formula; symmetry; system; method; remark; result; experimental value
Pb₀.₇₄₅Ba₀.₂₅₅S; Fm-3m; random substitutional alloy; r2SCAN+rVV10; -; ΔEf -1.11 eV/atom; -
rubidium actinium bismuth sulfide Rb₃Ac₂BiS₆; C2/m; v_Bi center, in the growth environment that most promotes this defect; r2SCAN+rVV10 with HSE06 band edges; -; defect formation enthalpy with the Fermi energy at midgap 1.48 eV; -
magnesium zinc selenide Mg₃ZnSe₄; P-43m; neutral v_Mg center, magnesium-rich environment; r2SCAN+rVV10; -; ΔM_net 0.0 μB; -
intermetallic BaPt₅(0001) slab; P6/mmm; terminated by 3 Pt over BaPt₂; r2SCAN meta-GGA; -; work function Φ 5.56 eV; -
C1b MnPtSb(111) slab; -; terminated by Sb over Pt and, on the other side, terminated by Mn over Pt; r2SCAN meta-GGA; -; "mean surface energy γ 1.11 J/m2; azimuthally averaged mean surface stress (tensile > 0) -0.6 N/m"; -
bixbyite Sc₂O₃; -; Sc vacancy migration, -3 charge state; HSE06 hybrid DFT; not checked against measurements; E_mig for one 3.26 Å hop (second-shortest jump length) 2.66 eV; -
strontium aluminum oxide Sr₂Al₆O₁₁; Pnnm; -; r2SCAN meta-GGA; -; theoretical E_gap 4.93 eV; -
t-LaVO₄; -; Laᵢ diffusion, ion charge: 3, path: the easiest that leads in all three directions; r2SCAN on a learned potential's paths; -; energy barrier for 3D migration 0.45 eV; -
Hg₅Te₄S(0001) slab; R3m; terminated by Te over Hg, Te, Hg, Te, Hg and Te; r2SCAN+rVV10; -; work function Φ 5.98 eV; -
TmOI; P4/nmm; Se_I center; r2SCAN+rVV10 with HSE06 band edges; -; "zero-phonon line for electron capture in charge state 0 3.32 eV; relaxation energy E_rel (electron capture, initial charge 0) 0.83 eV; mean phonon energy Eph for capture of an electron by the 0 charge state 23 meV; Huang–Rhys factor S (lower bound, electron capture, q = 0) 35.6; classical activation energy for non-radiative electron capture by a centre of charge 0 1.86 eV; emission maximum assuming radiative electron capture by a center of charge 0 2.49 eV"; -
lutetium titanium oxide Lu₂Ti₄O₁₁; C2/c; Nb_Ti center, crystallographic site 8f, atomic coordinates (0.03, 0.48, 0.4); HSE06 hybrid DFT; -; "(0/+) charge transition level above the VBM 4.04 eV; (0/+) charge transition level below the CBM 0.77 eV; (-/0) charge transition level above the VBM 4.69 eV; (-/0) charge transition level below the CBM 0.12 eV"; -
Sr₁₀Al₄Si₆O(001) slab; Immm; terminated by 2 Sr over Sr; r2SCAN meta-GGA; -; azimuthally averaged tensile surface stress 1.0 N/m; -
barium strontium titanium oxide BaSr₃Ti₄O₁₂; P4/mmm; (001) surface, terminated by TiO₂ over SrO, TiO₂, SrO, TiO₂ and SrO, from the bulk band edges; r2SCAN meta-GGA; -; ionization energy 6.52 eV; -
yttrium scandium oxide YScO₃; P6₃cm; Mg_Y center, growth environment in which the defect forms most readily, lattice site 4b (1/3, 2/3, 0.04); r2SCAN with HSE06 band edges; further charges may be stable; "formation energy at the VBM for charge state +1 1.93 eV; formation energy at the VBM for charge state 0 2.63 eV; formation energy at the VBM for charge state -1 3.65 eV"; -
Ca2Ge0.5Si0.5O4; Pnma; random alloy; r2SCAN meta-GGA; -; average volume per atom 14.1 Å^3/atom; -
Ba2Cu2Cd2S5; C2/m; S vacancy, site 2a at 0 0 0, in the growth that favours it most; r2SCAN with HSE06 band edges; further charges may be stable; defect formation enthalpy with the Fermi energy at midgap 2.21 eV; -
calcium ferrite-type SrIn₂O₄; -; F_O center, 4c position, (x, y, z) = (0.48, 0.25, 0.28), growth chemical potentials minimizing the defect's E_form; r2SCAN with HSE06 band edges; further charges may be stable; defect formation enthalpy with the Fermi energy at midgap -0.43 eV; -
zirconium silicide Zr₂Si; I4/mcm; dilute C_Si center; r2SCAN meta-GGA; -; "solution energy E_sol at solute saturation 2.40 eV; solute relaxation volume -10.5 Å³ per solute atom"; -
Ba₅V₁.₂₅Co₃.₇₅O₁₄; C2/m; random substitutional alloy; r2SCAN+U; The cell didn't keep the structure that is given, since the atoms of one kind of site moved 0.35 Å together, so its values are those of a distorted form; "enthalpy of mixing -68.9 meV per atom; solid-solution interaction parameter W -1.763 eV per shared site; crystallographic density Dx 5.92 g/cm³; excess volume over the linear Vegard interpolation between end members 0.1 %"; -
magnesium hafnium oxide MgHf₂O₅; Cmcm; v_Hf center; r2SCAN with HSE06 band edges; -; "(+/2+) charge transition level above the VBM 0.88 eV; (+/2+) charge transition level below the CBM 5.58 eV; (0/+) charge transition level above the VBM 1.29 eV; (0/+) charge transition level below the CBM 5.17 eV; (-/0) charge transition level above the VBM 1.54 eV; (-/0) charge transition level below the CBM 4.91 eV"; -
gallium nitride GaN; -; O_N-Nᵢ complex; HSE06 hybrid DFT; O_N–N_i(-2) has rearranged away from the named sites; pairing energy ((O_N-Nᵢ)²⁻ from O_N⁺ + Nᵢ⁻ + 2 e⁻, > 0 is attractive) 2.16 eV; -
intermetallic Ca₅Ir; Pnma; neutral v_Ir center, iridium-rich environment; r2SCAN meta-GGA; -; energy of formation 1.68 eV; -
Tl2CS3; C2/c; (11-1) surface, ending in S over TlS, from the bulk band edges; r2SCAN+rVV10; -; conduction band minimum below the vacuum level 3.77 eV; -
trigonal Se; P3121; (01-11) surface, ending in half a plane of Se over Se and Se; r2SCAN+rVV10; -; "mean surface energy γ 0.26 J/m2; azimuthally averaged mean surface stress (tensile > 0) 0.2 N/m"; Se (P3121): mean surface energy = 0.291 J/m² (sessile drop)